Formula & Space group & Method & Remark & Energy of mixing from Ga2Se2Te and Ga2S2Te in the I41md structure [meV/atom] \\
\hline
monoclinic Ga2SeSTe & Cc, no. 9 & r2SCAN+D3(BJ)-ATM & doubtful: it includes the strain energy of another functional's geometry & 0.468 \\